The (101) surface of Ta5W4Cu [P4/mmm] (12.6 Å film) was studied in PET-OMAD-S (machine-learned potential), where its E_surf equals 3.36 J/m². Within PBEsol, a neutral Sn interstitial in Sn2Ge4SeTe5 [Pm] (48-atom cell, from the pure elements) (remark: doubtful) is found to have a defect formation enthalpy ΔH_f of 0.74 eV. A sheet of W2Mo3S9Se [Cm] (2 layers) was studied in rVV10 (remark: doubtful), where its electron affinity equals 4.22 eV. The (1 1 0) facet of CuIn3 [P21/m] (10.6 Å thick film) was studied in PBEsol (remark: doubtful), where its average DOS within approximately ±0.2 eV of the Fermi level equals 0.394 states/eV per atom. Within r²SCAN, a film, in (11-20) orientation, of SrGeF (film thickness ~8 Å, plane indexed on the ordered lattice) is found to have an electron affinity of 2.86 eV. Within r²SCAN, Hf4Fe2PdPtSb4 [I-4] is found to have a G_Hill of 73.68 GPa, a polycrystalline Young's modulus (Hill) of 189.6 GPa, an energy of mixing ΔE_mix (reference states: Hf2FePtSb2 and Hf2FePdSb2, both in space group I-42d) of 0.236 meV/atom, an isotropic Poisson ratio (VRH) of 0.287, a polycrystalline longitudinal sound velocity of 4.674 km s⁻¹ and a transverse acoustic velocity v_T in polycrystalline form of 2.555 km s⁻¹. Within r²SCAN, a neutral boron-on-cobalt antisite defect (B_Co) in Sc2Co6B [Fm-3m] (36 atoms/cell) is found to have an average DOS within approximately ±0.4 eV of the Fermi level of 0.716 states/eV per atom, a near-E_F spin polarization of -67.49 %, a total spin moment m_s of the cell of 15.31 μB and a maximum site-projected spin moment of 1.610 μB. The (1 0 0) facet of VSn2 [I4/mcm] (10.0 Å thick film) was studied in r²SCAN, where its average DOS within approximately ±0.2 eV of the Fermi level equals 1.020 states/eV per atom.